First-principles data

According to DFT-HSE06, Cd₂SeS (Cmmm, no. 65) (remark: doubtful: it includes the strain energy of another functional's geometry) has a mixing energy relative to CdS and CdSe in the P42/mnm structure of 3.112 meV/atom.